Simulation summary

1. 4H-silicon carbide [P63mc], complex formed by substitutional Mg on the Si site and a C self-interstitial (Mg(Si)–C(i)), 4H polytype, charge -1, spin 1/2, on the quasi-cubic site of Si, about Cs symmetry, nucleus: C with 4 Si at 1.86 to 1.90 Å, 3.03 Å from the atom with the most spin, mean of 2 alike: r²SCAN on HSE06 geometries net spin on the atom (in its Voronoi cell) 0.018 electrons
2. monoclinic hafnium oxide, complex formed by substitutional Ba on the Hf site and substitutional Ba on the Hf site (Ba(Hf)–Ba(Hf)), charge -1, spin 1/2, about C1 symmetry, nucleus: Hf with 7 O at 2.07 to 2.32 Å, 3.79 Å from the atom with the most spin: HSE06 hybrid DFT (remark: this charge is never the stable one) net spin on the atom (in its Voronoi cell) 0.010 electrons, net p spin on the atom (in its PAW sphere) 0.002 electrons, net d spin on the atom (in its PAW sphere) 0.008 electrons